| formula | symmetry | functional | remark | formation energy [eV per atom] |
|---|---|---|---|---|
| In₄PAs₂Sb | I4̄, No. 82 | DFT-PBEsol | - | -0.2 |
| AuK₂F | R3̄m, No. 166 | DFT-r2SCAN | - | -1.5 |
| AlGa₃Sb₃As | Cm, No. 8 | DFT-PBEsol | - | -0.2 |
| Pd2InAl | Fm-3m | DFT-r2SCAN | - | -0.7 |
| Sn₂PtCuSr | I4̄m2, No. 119 | DFT-r2SCAN | - | -0.6 |
| Sr2Ni3P4 | P-4m2 | DFT-PBEsol | - | -0.8 |
| Zr₂S₃Se | P3̄m1, No. 164 | rVV10 | - | -1.6 |
| Pb₂TeBrCl | C2/m, No. 12 | rSCAN | doubtful: it includes the strain energy of another functional's geometry | -0.9 |
| Y6AsPS4 | C2/m | PET-OMat-S (machine-learned potential) | - | -1.9 |
| LiMgN | P4₂/mmc, No. 131 | revTPSS | - | -0.5 |
| RbZnSb | P-6m2 | DFT-r2SCAN | - | -0.5 |
| K2TaSBr5 | I4mm | DFT-r2SCAN | - | -1.6 |
| Cu₂Sc | P6/mmm, No. 191 | OFR2 | - | -0.2 |
| HgCd₃S₂Se₂ | R3m, No. 160 | PET-MAD-S 1.6 (machine-learned potential) | - | -0.6 |
| In4SnO8 | C2/m | MS0 | doubtful: it includes the strain energy of another functional's geometry | -1.7 |
| Cu₅RhPt₂ | I4/mmm, No. 139 | vdW-DF-cx | doubtful: it includes the strain energy of another functional's geometry | -0.1 |
| Al₂ZnSiN₄ | I4̄2m, No. 121 | PET-MAD-S 1.6 (machine-learned potential) | - | -1.3 |
| Al₃RhSc₃Si₂ | P6̄2m, No. 189 | DFT-r2SCAN | - | -0.9 |
| Ti₂ZrSSe₅ | P3m1, No. 156 | rVV10 | - | -1.2 |
| ZnAu₂AsS₄ | I4̄2m, No. 121 | DFT-PBEsol | - | -0.1 |
| IrTi₅ | Cmmm, No. 65 | DFT-HSE06 | - | -0.4 |
| Rh3Ir | Pm-3m | OFR2 | - | 0.0 |
| SnGe₃Te₄ | Pm3̄m, No. 221 | DFT (LDA) | - | -0.1 |
| NbTiC₂ | R3m, No. 160 | DFT (LDA) | - | -0.6 |